DFT results

[LC-ωPBE-D3(BJ)/SMD//B3LYP-D4] aqueous cleavage of the Si-O bond of SiF2-O in the ring SiF2O(SiH2O) (a cluster model of strained SiO2) by water, 3 further explicit waters, in pure water, associative path (remark: this method missed its lab check; no saddle was found, so a constrained structure stands in for it; in ωB97M-V/SMD it lies below a neighboring minimum, so is no barrier from that side): Gibbs free energy of the first transition state (Si-O bond formation) relative to the separated reactants at 25 °C = 25.7 kJ mol⁻¹
[r2SCAN+rVV10] isolated Ru adatom on O-covered W(110) (0.5 ML O in threefold hollows, 2×1 structure) (remark: this method missed its lab check on metal adatoms; the adatom is metastable, as it's lower once it enters or rearranges the surface): atomic adsorption energy with respect to the isolated atom (negative means binding) = -4.965 eV
[r2SCAN] Cu (space group Fm3̄m, no. 225), substitutional Ti-S pair (both on Cu sites), 108-site supercell, 2.40 Å apart, on lattice sites 2.53 Å apart, sharing 4 host neighbours: nearest S–Cu separation = 2.50 Å, distance of the sulfur atom from its nominal lattice position = 0.07 Å
[harmonic transition-state theory on r2SCAN+rVV10//rev-vdW-DF2] reaction SiCH3* + H* → CH4* + Si* on Si-terminated tetragonal MoSi2(112) precovered with 14.5 O per nm², 1.24 nm² cell (remark: the same calculation in rev-vdW-DF2 missed its lab check on clean surfaces' barriers; the surface itself rearranges; the layer rearranges into a higher form than its reference, and a lower one may exist; the layer has a lower arrangement that the search missed; may include a further rebuilding of the surface; a lower minimum lies just before the saddle): log10 of the site-normalized forward rate constant in s⁻¹ at unit coverages, 200 °C = -4.2, log10 of the site-normalized forward rate constant in s⁻¹ at unit coverages, 300 °C = -1.1, log10 of the site-normalized forward rate constant in s⁻¹ at unit coverages, 400 °C = 1.1
[HSE06-D3(BJ)//r2SCAN+rVV10] α-cristobalite SiO2(101) with 4.9 single silanols per nm², reaction O-SiH2(NEt2)* + NH2 → O-SiH(NEt2)* + NH3 (hydrogen abstraction by a radical; following O-H* + SiH2(NEt2)2 → O-SiH2(NEt2)* + HNEt2; the grafted Si is bonded to one O of the surface), 1.63 nm² cell (remark: not checked against measurements): net energy change from isolated reactants to isolated products = -0.82 eV, energy change on going from infinitely separated reactants to surface-bound products, before any desorb = -1.37 eV, desorption energy of the gas-phase product = 0.55 eV
[RPBE] N DB with three Ga back bonds near the Al₂SiO₅/(0001) GaN interface, 1.1 Å into the GaN from interface 2, the N face, (000-1), of GaN against Al2SiO5, total charge 0, reaction: among the atoms of N• + H2, a step that breaks N-H and forms N-H (remark: one path at one site in one model; a more direct path may be much lower; not checked against measurements): transition-state energy relative to the isolated neutral dangling bond and gas-phase H₂ = 1.29 eV
[r2SCAN] interstitial O₂ in amorphous InGaZnO_x (In:Ga:Zn = 1:3:2), at a site beside a void where it rests at charge 0 as a triplet O2 molecule, with O bonded to no metal, and O bonded to no metal, Fermi level at the conduction band minimum, against O2 gas (remark: a learned potential made the glass; not checked against measurements, and a related check on crystals missed; without dispersion; one site in one model): formation energy in charge state 0 = 0.45 eV, formation energy in charge state -1 = -0.08 eV, formation energy in charge state -2 = -0.59 eV
[PBEsol on HSE06 geometries] m-HfO₂, chromium substitutional on hafnium (Cr(Hf)), charge -1, spin 3/2, about C1 symmetry, nucleus: O with 1 Cr at 2.09 Å and 3 Hf at 2.13 to 2.24 Å, 2.09 Å from the atom with the most spin: ¹⁷O isotropic hyperfine coupling constant = 2.22 MHz, A_dip(¹⁷O) (A∥ = A_iso + 2A_dip) = 0.91 MHz, ¹⁷O NQCC = -1.90 MHz, Voronoi spin population of the atom = 0.012 electrons
[transition-state theory on rev-vdW-DF2//r2SCAN+rVV10] amorphous Si₃N₄ film surface with NH₂ and NH site densities of 4.3 and 4.3 nm⁻², respectively, pinacolborane adsorbed, 1.16 nm² cell, gas at 10 Pa (remark: not checked against measurements; one patch of a glass that a learned potential made; the slab has a lower form): log10 of the equilibrium site occupancy (fraction of sites) by the intact molecule at 250 °C, neglecting reactions = -6.9
[rev-vdW-DF2] clean (111) facet of Cu₂O, ordered monolayer of the carboxylic acid C19H38O2 (R-COOH → RCOO* + H*, R = octadecyl, H* on a surface anion), 3.23 molecules per nm², 1 per cell (remark: a non-stoichiometric surface may be more stable; protons moved, so the layer isn't quite the equation's product; includes a rearrangement of the surface): count of tail torsion angles in the gauche state = 0 per cell, ⟨N_bonds⟩ (molecule–surface) = 1 per molecule, d(O_mol–Cu_surf) = 1.87 Å
[PBE0-D3(BJ)//ωB97X-D3(BJ)] gaseous SnMe3(OiPr), name: isopropoxotrimethyltin (remark: not checked against measurements; the ion is at best metastable): adiabatic EA = -0.27 eV, negative-ion vertical detachment energy = 1.35 eV
[r2SCAN+rVV10] MgCl2(10-14), top Mg atom (originally bonded to 5 Cl) carrying 1 acnac (the surface has 1 Cl fewer; acnac = 4-iminopent-2-en-2-olate), 1.56 nm² cell: atoms-in-molecules (AIM) Bader charge of Mg = 1.75 e, Σq_Bader over the ligands = -0.87 e, outward atomic displacement of Mg = 0.10 Å, minimum Mg-surface bond length = 2.42 Å, number of surface atoms still bonded to the Mg atom = 4
[r2SCAN + Landauer transport] Mn substituting for Ni at the Σ3 (111)[11̄0] symmetric tilt grain boundary in CsCl-type NiAl, 1.76 solute atoms per nm² (remark: this method missed its lab check on pure metals' clean boundaries; what a magnetic solute adds depends strongly on the functional; may not be converged): change in specific resistance relative to the clean grain boundary = 0.167 fΩ m², specific resistance (resistance × area) = 0.866 fΩ m², mean electron reflection probability = 48.3 %, area-normalized Landauer conductance = 0.5581 ×10¹⁵ S/m²
[HSE06] alpha-GaN, germanium substitutional on nitrogen (Ge(N)), charge 0, spin 1/2, about C1 symmetry, nucleus: Ga with 4 N at 1.93 to 1.95 Å, 5.0 Å from the atom with the most spin (remark: the isotropic part lacks core polarization): principal value of A(⁶⁹Ga) closest to zero = 21.0 MHz, gallium-69 hyperfine parameter along the principal axis of second-strongest coupling = 21.9 MHz, principal value of A(⁶⁹Ga) with the greatest magnitude = 31.8 MHz
[ωB97M-V without VV10//ωB97X-D3(BJ)] gaseous Ru(C4H6)(CO)2, name: (butadiene)dicarbonylruthenium (remark: not checked against measurements): mean static electronic polarizability ⟨α⟩ = 16.7 Å^3
[r2SCAN] amorphous Ga-Zn oxide (Ga:Zn = 1:5), Ga atom (bonded to 4 O at 1.82 to 1.91 Å), defect-free, quenched sample 2 (remark: such values missed their lab check; a learned potential made the glass): C_Q (e²qQ/h) of ⁷¹Ga = 13.8 MHz, quadrupole asymmetry parameter η = 0.73